At the PET-OMat-S (machine-learned potential) level, an indium atom occupying a cadmium lattice site (next to 4 S) in Pb₃Cd₃S₄Se₂ (Cm) (1 in 9) shows a substitutional energy of 0.40 eV. According to r2SCAN+D3(BJ), Te substituting for I in NaH2I (P21/m) (1 in 8) has a substitutional energy of 2.70 eV. At the PBEsol level, a silicon atom occupying an arsenic lattice site (4-fold site) in LaCoNiAs₂ (Cmme) (1 in 12) shows a substitutional energy of 0.11 eV. At the r2SCAN level, Se substituting for I in a sheet of CaTlTeI (1 in 9) shows a substitutional energy of 1.88 eV. At the r2SCAN level, W substituting for Si in akimotoite (MgSiO3) (R-3) (1 in 8) (remark: doubtful: the run may have ended in a false, metastable or unconverged electronic or spin state) shows a substitutional energy of 4.99 eV. At the HSE06 level, Ge substituting for Sb in Ba2HgSbBi (Cmc21) (1 in 6) (remark: doubtful) shows a substitutional energy of 1.70 eV. According to PET-OMat-S (machine-learned potential), a tellurium atom occupying a selenium lattice site (site 1 of 3) in TaSn₃S₄Se₄ (Pm) (1 in 8) (remark: doubtful: it includes the strain energy of another functional's geometry) has a substitutional energy of 0.39 eV. At the r2SCAN level, an aluminum atom occupying a germanium lattice site in pyrochlore Lu₂Ge₂O₇ (1 in 8) shows a substitutional energy of -1.44 eV. At the PBEsol level, a germanium atom occupying an aluminum lattice site in Hf₆PtAl₂ (P6̄2m) (1 in 6) shows a substitutional energy of -0.88 eV. According to LDA, Ir substituting for Co in ScRu2CoGa4 (R-3m) (1 in 4) (remark: doubtful: it includes the strain energy of another functional's geometry) has a substitutional energy of -0.21 eV. At the r2SCAN level, Ti substituting for Zr in Zr2AgSe4 (I41/amd) (1 in 8) shows a substitutional energy of 0.55 eV. At the PBEsol level, Sr substituting for Ba in BaPdTe (P63/mmc) (1 in 8) shows a substitutional energy of 0.21 eV.